DFT results

Calculations on rhombohedral Sr$_{2}$ScBiO$_{6}$ (strontium scandium bismuth oxide) in R-3, No. 148 with r²SCAN yield a formation energy from the elements of -2.67 eV/atom.
Calculations on tetragonal Au$_{2}$MgMnN$_{2}$Ni$_{4}$ in I4/mmm, No. 139 (-2% biaxial strain in the (100) plane) with r²SCAN (remark: not the ground state) yield a density of states within about 0.2 eV of the Fermi energy of 0.425 states/eV per atom, a spin polarisation in the vicinity of the Fermi level of -1.95 %, a largest atomic spin magnetic moment of 3.158 μB, a strain energy of 8.499 meV/atom and a mean in-plane normal stress in the tension-positive convention of -6.084 GPa.